Calculated properties

compound & symmetry & system & theory & remark & result \\
\hline
ordered BaMo$_{0.5}$W$_{0.5}$O$_{3}$ & Fm-3m, #225 & - & DFT-PBEsol & doubtful & atomic volume 13.0 Å³/atom \\
HfNbSnTi & P4mm, #99 & - & DFT-PBEsol & - & formation energy per atom -0.30 eV per atom \\
FeIn$_{5}$Y$_{3}$ & P-62m, #189 & - & HISS & not the ground state & calculated electronic band gap 0.00 eV \\
ordered Ca$_{0.8}$Sr$_{0.2}$Te & R-3m, #166 & - & DFT-PBEsol & - & calculated electronic band gap 1.37 eV \\
Bi$_{2}$Ge$_{3}$Te$_{6}$ & R3m, #160 & pressure: 2 GPa & DFT-r2SCAN & - & DOS within ~0.4 eV of E$_{F}$ 0.263 states/eV per atom \\
CoPtBr6 & C2/m & spins alternating (001) planes & B1WC & - & calculated electronic band gap 2.39 eV \\
CrO$_{2}$Sr & P4/mmm, #123 & (100) plane strained biaxially by -1% & DFT-r2SCAN & - & maximum spin magnetic moment on a single atom 3.352 μ_B; ΔE vs. the undeformed cell 2.510 meV/atom; average in-plane normal stress (+ tensile, − compressive) -2.737 GPa \\
LiPt$_{3}$ & Pm-3m, #221 & - & OFR2 & - & atomic volume 14.1 Å³/atom \\